- a-InZnO (In:Zn = 1:1), 90 O atoms, pristine structure from quench run 1: r²SCAN (remark: such values missed their lab check; a learned potential made the glass) mean size of the quadrupole coupling C_Q of ¹⁷O (over all) 2.57 MHz, mean size of the quadrupole coupling C_Q of ¹⁷O (over the 18 bonded to 3 metals) 4.28 MHz, mean size of the quadrupole coupling C_Q of ¹⁷O (over the 71 bonded to 4 metals) 2.15 MHz
- Cl replacing Ni at the (011) twin boundary in NiSi with the MnP structure, substitutional at the most compressed Ni site, one solute per 0.66 nm²: r²SCAN (remark: not checked against measurements) segregation energy from a substitutional site in bulk NiSi (negative if bound) -0.04 eV
- a-InGaO (In:Ga = 1:5), O atom (bonded to 3 Ga at 1.85 to 2.03 Å), pristine structure from quench run 1: r²SCAN with semicore states (remark: such values missed their lab check; a learned potential made the glass) quadrupole coupling C_Q of ¹⁷O 3.33 MHz
- electron-impact dissociative attachment of AsOBr3 gas forming AsBr3 and O⁻: B2GP-PLYP-D3(BJ)//ωB97X-D3(BJ) (remark: not checked against measurements) thermochemical threshold energy at 0 K 1.65 eV
- surface reaction cyclo[CCH(O)CH2CH2CCHCH2CH](a) → CCHCH2CHCCH2CH2CHO(a) on the Ir(111) facet: optB88-vdW//rev-vdW-DF2 (remark: not checked against measurements) reaction energy (each species adsorbed separately) -0.05 eV
- hexagonal La2O3, substitutional Ti on the La site: r²SCAN distance from the Ti atom to its nearest neighbour, O (charge +1) 1.84 Å, displacement of the Ti atom from the lattice site (charge +1) 0.74 Å, distance from the Ti atom to its nearest neighbour, O (charge 0) 1.90 Å, displacement of the Ti atom from the lattice site (charge 0) 0.62 Å, distance from the Ti atom to its nearest neighbour, O (charge -2) 1.95 Å, displacement of the Ti atom from the lattice site (charge -2) 0.91 Å
- gaseous Cu(NEtMe), name: (ethylmethylamido)copper: ωB97X-D3(BJ) Hirshfeld charge on the Cu atom 0.36 e, Hirshfeld charge on the ethylmethylamido ligand -0.36 e
- zinc-blende InP (F-43m), Mg on In's site: r²SCAN+rVV10 Bader charge of the Mg atom (defect charge -1) 1.62 e
- Si2 Ta1 (P6222, #180), substitutional Au on the Ta site, Δμi ≤ 0 and vacancy E_f ≥ 0 as the only bounds on the rich limits, no limits from other compounds: RPBE on r²SCAN geometries (remark: not checked against measurements) solution energy (Ta-rich, Au from bulk Au) 3.62 eV, solution energy (Si-rich, Au from bulk Au) 2.29 eV
- amorphous InGaZnO4 with a low mass density of 5.24 g cm⁻³, Zn atom (neighbours O at 1.87, 1.91 and 1.99 Å; H at 1.74 Å; nearest metal Ga at 2.84 Å; 1.74 Å from the defect) at interstitial H (charge 0; as H on metal; nearest metals Zn at 1.7 Å, Zn at 1.8 Å, In at 3.0 Å, Zn at 3.1 Å and Ga at 3.5 Å): HSE06 on r²SCAN geometries (remark: a learned potential made the glass; the structure isn't a minimum in HSE06; this form is never the stable one in HSE06) net s spin on the atom (in its PAW sphere) -0.002 electrons, net p spin on the atom (in its PAW sphere) 0.036 electrons, net d spin on the atom (in its PAW sphere) 0.051 electrons
- amorphous HfO2 with a surface OH density of 6.7 nm⁻², Si atom (in Cl3Si; bonded to 3 Cl, and to O of the surface) of reacted SiCl4 (split into Cl3Si (on O) and Cl (on Hf)), adsorption density 0.84 nm⁻²: r²SCAN ΔSCF on r²SCAN+rVV10 geometries (remark: not checked against measurements; one small patch, and a learned potential made the glass; other products may be lower) core-level Si 2p3/2 binding-energy shift (relative to Si bonded to 4 Cl in gaseous SiCl4) -2.17 eV, initial-state part of the Si 2p3/2 shift (relative to Si bonded to 4 Cl in gaseous SiCl4) -1.23 eV, final-state (screening) part of the Si 2p3/2 shift (relative to Si bonded to 4 Cl in gaseous SiCl4) -0.94 eV
- AlCl3 adsorbed at the bare (0001) face of β-Si3N4, not dissociated, surface concentration 0.67E14 cm-2: r²SCAN+rVV10 (remark: not checked against measurements; counts from the monomer, though the vapour can be largely dimers; the surface is metastable, as it has a lower form; at best metastable, as a reacted form is lower in r2SCAN+rVV10) adsorption energy (negative if bound) -4.21 eV